PBEsol gives Sn4Rh4CaSr in Cmmm (remark: without LO-TO splitting) a maximum zone-center phonon frequency (no LO-TO splitting) of 233 cm-1.
r²SCAN gives KAgF2 in P63/mmc (-3% biaxial strain in the (11-20) plane) an average volume per atom of 16.1 Å³/atom.
PET-OMat-S (machine-learned potential) predicts that Ir5Co in P4/mmm has an average volume per atom of 13.9 Å³/atom.
PET-MAD-S 1.6 (machine-learned potential) predicts that Ge5HfN8 in R-3m has an isotropic shear modulus μ (Hill approximation) of 151.3 GPa, a Young's modulus (Voigt–Reuss–Hill average) of 371.4 GPa, a second-order elastic constant C11 of 463.3 GPa, a second-order elastic constant C12 of 131.2 GPa, a second-order elastic constant C13 of 103.6 GPa and a second-order elastic constant C33 of 440.5 GPa.
LDA gives AlWNbTi in P4mm a density of states N(E) averaged over approximately E_F ± 0.2 eV of 0.538 states/eV per atom and a mean Fermi speed of 2.873 10⁵ m/s.
HSE06 predicts that alpha-Mg2C3 (shear strain of +6.75% between the [001] and [010] directions) has a calculated smallest direct gap of 3.531 eV.
SevenNet-0 (machine-learned potential) gives RbAsS2 in Cc (+1% biaxial strain parallel to (010)) an energy relative to the unstrained structure of 0.581 meV atom⁻¹ and a ⟨σ_∥⟩ (tension positive) of 0.259 GPa.
PET-OMat-S (machine-learned potential) predicts that YZnGa in P63mc (at 4 GPa) has an average volume per atom of 19.3 Å³/atom.
HSE06 predicts that Ca2AuZn2 in Immm has a calculated band gap of 0.00 eV.
N12 gives La2AsSe in P4/mmm (remark: without LO-TO splitting) a maximum zone-center phonon frequency (no LO-TO splitting) of 171 cm-1.
r2SCAN+SOC gives AgAuCaSr in F-43m an average volume per atom of 26.2 Å³/atom.
DD-r2SCANH predicts that MgNaRbCl4 in I4mm has a calculated smallest direct gap of 8.359 eV.